tetragonal Ga3Co4Cr (P4/mmm) by DFT-PBEsol → N(E) within ~0.4 eV of E_F 0.719 states/eV per atom, VRH shear modulus G 75.75 GPa, polycrystalline Young's modulus (Hill) 202.8 GPa, elastic modulus C11 269.5 GPa, elastic modulus C12 164.7 GPa, elastic modulus C13 194.2 GPa
rhombohedral Cu3Pd3Pt (R-3) by MS0 → N(E) within ~0.4 eV of E_F 0.895 states/eV per atom
tetragonal Cu2Au3 (I4/mmm), lithium substitutional on copper (Li_Cu), 1 in 10 by hybrid DFT (HSE06) → N(E) within ~0.4 eV of E_F 0.205 states/eV per atom
hexagonal Au15Pt (P-6m2), neutral nitrogen interstitial (N_i), 32-atom cell by SG4 → N(E) within ~0.4 eV of E_F 0.367 states/eV per atom
rhombohedral Ti4Zr2HfN7 (R3m), boron substitutional on nitrogen (B_N) (site 7 of 7), 14.3% B by DFT-PBEsol → N(E) within ~0.4 eV of E_F 0.379 states/eV per atom
trigonal Pt3Sn2S3Se7 (P3m1), neutral vacancy on the selenium sublattice (V_Se) (site 4 of 7), 45-atom cell by mBEEF → N(E) within ~0.4 eV of E_F 0.184 states/eV per atom
Ta6NbMo (Cmmm), Cr substituting for Mo, 1 in 4 by hybrid DFT (HSE06) → N(E) within ~0.4 eV of E_F 1.007 states/eV per atom
tetragonal Ag2Pd9Mo (P4/mmm), platinum substitutional on palladium (Pt_Pd) (site 1 of 4), 1 in 18 by vdW-DF3-opt1 → N(E) within ~0.4 eV of E_F 1.010 states/eV per atom
Rh3Sn (I4/mmm), Bi substituting for Sn, 1 in 8 by DFT (r2SCAN) → N(E) within ~0.4 eV of E_F 1.058 states/eV per atom
TaSi2C3 (Cm), neutral Si vacancy (site 4 of 4), 36-atom cell by hybrid DFT (HSE06) → N(E) within ~0.4 eV of E_F 0.125 states/eV per atom
tetragonal La2SbTe3 (P4/nmm), phosphorus substitutional on tellurium (P_Te) (site 1 of 3), 16.7% P by DFT (r2SCAN) → N(E) within ~0.4 eV of E_F 0.205 states/eV per atom
PtNi2Cu3 (Cm), neutral O interstitial, 36-atom cell by DFT (r2SCAN) → N(E) within ~0.4 eV of E_F 0.963 states/eV per atom